Calculated properties

| compound | case | theory | remark | log10 of the net turnover frequency in s⁻¹ at 250 °C, neglecting competing reactions | log10 of the net turnover frequency in s⁻¹ at 400 °C, neglecting competing reactions | log10 of the net turnover frequency in s⁻¹ at 550 °C, neglecting competing reactions |
|---|---|---|---|---|---|---|
| amorphous SiO2 surface bearing 4.1 OH groups per nm² | reaction O-[C5H13O2Si]* + MoF6 → O-MoF5* + [C5H13O2Si]F at a full inhibitor layer of trimethoxy(propyl)silane (bound by Si(nPr)(OMe)3 + H* → SiC5H13O2* + CH4O; 2.8 per nm²), 1.45 nm² cell, gas at 10 Pa | transition-state theory on rev-vdW-DF2//r2SCAN+rVV10 | not checked against measurements; an unconfirmed saddle; one patch of a glass that a learned potential made; the slab has a lower form; with estimated vibrations | -12.7 | -9.7 | -7.7 |